Computed values

BaP3 (space group C2/m) (at 600 K) was studied in r2SCAN+rVV10, where its 50% quantile of the κ_L-weighted phonon frequency distribution equals 41 cm^-1 and its 90% quantile of the κ_L-weighted phonon frequency distribution equals 95 cm^-1.

half-Heusler TiPtGe (600 K) was studied in r2SCAN, where its 50% quantile of the κ_L-weighted phonon frequency distribution equals 56 cm^-1 and its 90% quantile of the κ_L-weighted phonon frequency distribution equals 123 cm^-1.

Within r2SCAN+rVV10, Sn₂S₃ (space group P2₁/m) (300 K) is found to have a 50% quantile of the κ_L-weighted phonon frequency distribution of 33 cm^-1 and a 90% quantile of the κ_L-weighted phonon frequency distribution of 108 cm^-1.

SmBi₂O₄I (space group P4/mmm) (600 K) was studied in r2SCAN, where its 50% quantile of the κ_L-weighted phonon frequency distribution equals 63 cm^-1 and its 90% quantile of the κ_L-weighted phonon frequency distribution equals 297 cm^-1.

Within r2SCAN+rVV10, Cu₂WS₄ (space group P4̄2m) (600 K) is found to have a 50% quantile of the κ_L-weighted phonon frequency distribution of 43 cm^-1 and a 90% quantile of the κ_L-weighted phonon frequency distribution of 108 cm^-1.

Sr₂ZnBiP (space group P2₁/m) (300 K) was studied in r2SCAN+rVV10, where its 50% quantile of the κ_L-weighted phonon frequency distribution equals 32 cm^-1 and its 90% quantile of the κ_L-weighted phonon frequency distribution equals 94 cm^-1.

Within r2SCAN+rVV10, Zn₂In₂S₅ (space group P6₃mc) (300 K) is found to have a 50% quantile of the κ_L-weighted phonon frequency distribution of 44 cm^-1 and a 90% quantile of the κ_L-weighted phonon frequency distribution of 104 cm^-1.

WSeS (space group P3̄m1) (600 K) was studied in r2SCAN+rVV10, where its 50% quantile of the κ_L-weighted phonon frequency distribution equals 94 cm^-1 and its 90% quantile of the κ_L-weighted phonon frequency distribution equals 137 cm^-1.